Computed values

- bare W(110) surface, surface W atom (bonded to 10 W, and to C and W of the adsorbate; level with the adsorbate-free surface's top heavy atom) beside the adsorbed product of the step W(CO)5* → W(CO)4* + CO* (earlier: W(CO)6 dissociates at its bond to CO), θ = 0.88 nm⁻²: r2SCAN ΔSCF on r2SCAN+rVV10 geometries (remark: its lab check passed, but had no case like this; the product may have lower forms) core-level W 4f7/2 binding energy (from the Fermi level, calibrated to one measured line) 31.04 eV, core-level W 4f7/2 binding-energy shift (relative to the substrate's own line) -0.36 eV, initial-state part of the W 4f7/2 shift (relative to the substrate's own line) -0.32 eV, final-state (screening) part of the W 4f7/2 shift (relative to the substrate's own line) -0.04 eV